Calculated properties

According to r2SCAN meta-GGA, La3Rh2Sb3 (R-3m) (remark: the magnetic order is undecided) has a maximum magnetic moment on an individual atom of 0.09 μ_B, a μ_0M_s of 0.02 T, a Fermi-level spin polarization magnitude of 28 % and an E(lowest non-FM order) − E(FM) of 1 meV per magnetic atom.

According to r2SCAN meta-GGA, CrRhSn2 (P-3m1) has a maximum magnetic moment on an individual atom of 3.03 μ_B, a μ_0M_s of 0.00 T and a Fermi-level spin polarization magnitude of 0.00 %.

At the r2SCAN meta-GGA level, CuFeO(AsO4) (Pnnm) shows a maximum magnetic moment on an individual atom of 3.61 μ_B, a μ_0M_s of 0.00 T and an E(lowest non-FM order) − E(FM) of -141 meV per magnetic atom.

At the r2SCAN meta-GGA level, MnGaB (C2/m) shows a maximum magnetic moment on an individual atom of 3.23 μ_B, a μ_0M_s of 0.39 T, a Fermi-level spin polarization magnitude of 4 % and an E(lowest non-FM order) − E(FM) of -4 meV per magnetic atom.

According to r2SCAN meta-GGA, Sr2MnO3 (Pca21) has a maximum magnetic moment on an individual atom of 3.78 μ_B, a μ_0M_s of 0.00 T and an E(lowest non-FM order) − E(FM) of -134 meV per magnetic atom.

According to r²SCAN+U, CuMgV2O6 (P-1) (remark: the magnetic order is undecided) has a maximum magnetic moment on an individual atom of 0.80 μ_B and an E(lowest non-FM order) − E(FM) of 1 meV per magnetic atom.

At the r2SCAN meta-GGA level, La2MnIrN4 (I4/mmm) shows a maximum magnetic moment on an individual atom of 2.65 μ_B, a μ_0M_s of 0.00 T, a Fermi-level spin polarization magnitude of 0.00 % and an E(lowest non-FM order) − E(FM) of -18 meV per magnetic atom.

At the r2SCAN meta-GGA level, Cu8O11 (Fdd2) (remark: the magnetic order is undecided) shows a maximum magnetic moment on an individual atom of 0.27 μ_B, a μ_0M_s of 0.10 T, a Fermi-level spin polarization magnitude of 53 % and an E(lowest non-FM order) − E(FM) of 0.0 meV per magnetic atom.

At the r²SCAN+rVV10 level, BaCrSb (P4/nmm) shows a maximum magnetic moment on an individual atom of 3.97 μ_B, a μ_0M_s of 0.00 T and an E(lowest non-FM order) − E(FM) of -262 meV per magnetic atom.

At the r2SCAN meta-GGA level, MoNi4P (P21/m) (remark: the magnetic order is undecided) shows a maximum magnetic moment on an individual atom of 0.81 μ_B, a μ_0M_s of 0.25 T, a Fermi-level spin polarization magnitude of 40 % and an E(lowest non-FM order) − E(FM) of 0.0 meV per magnetic atom.

According to r²SCAN+U+rVV10, MnWO4(SeO3) (P-1) has a maximum magnetic moment on an individual atom of 2.61 μ_B, a μ_0M_s of 0.00 T and an E(lowest non-FM order) − E(FM) of -7 meV per magnetic atom.

According to r²SCAN+U, Ba3Ni2O5 (Cmme) has a maximum magnetic moment on an individual atom of 1.50 μ_B, a μ_0M_s of 0.00 T and an E(lowest non-FM order) − E(FM) of -132 meV per magnetic atom.

According to r2SCAN meta-GGA, TiCr2In (P4/nmm) has a maximum magnetic moment on an individual atom of 3.10 μ_B.

According to r2SCAN meta-GGA, Sc2HfSi (P42/n) (remark: the magnetic order is undecided) has a maximum magnetic moment on an individual atom of 0.06 μ_B, a μ_0M_s of 0.04 T, a Fermi-level spin polarization magnitude of 17 % and an E(lowest non-FM order) − E(FM) of 1 meV per magnetic atom.

According to r2SCAN meta-GGA, HfMoCo4Zn2 (P4/mmm) has a maximum magnetic moment on an individual atom of 1.39 μ_B, a μ_0M_s of 0.00 T, a Fermi-level spin polarization magnitude of 0.00 % and an E(lowest non-FM order) − E(FM) of -90 meV per magnetic atom.

At the r²SCAN+U+rVV10 level, PbMnZrO5 (P42/nmc) shows a maximum magnetic moment on an individual atom of 2.56 μ_B, a μ_0M_s of 0.00 T and an E(lowest non-FM order) − E(FM) of -22 meV per magnetic atom.